We ran MACE-MPA-0 (machine-learned potential) on orthorhombic Mo₂NbSi₆ (C222, no. 21) and found that its K0 is 248 GPa. When monoclinic CrTiHf₂N₄ (P2/m, no. 10) is calculated with PET-OMat-S (machine-learned potential), the K0 is 226 GPa. We ran PBEsol on trigonal Zn₃CdS₃Se (P3m1, no. 156) and found that its K0 is 69 GPa. We ran PET-MAD-S 1.6 (machine-learned potential) on W2CrO9 (Cmmm) and found that its K0 is 170 GPa. When orthorhombic Sn₃Ge₃Si₄ (Imm2, no. 44) is calculated with MACE-MPA-0 (machine-learned potential), the K0 is 64 GPa. When orthorhombic GaInAsP (Pmm2, no. 25) is calculated with PET-OMAD-S (machine-learned potential), the K0 is 64 GPa. When hexagonal SnGe (P6₃/mmc, no. 194) is calculated with PET-OMAD-S (machine-learned potential), the K0 is 60 GPa. When tetragonal CoAgO₂ (P4/mmm, no. 123) is calculated with MACE-MPA-0 (machine-learned potential) (remark: not the ground state; doubtful: it relaxed to a cell whose proportions differ from the given one's by over 8%), the K0 is 164 GPa.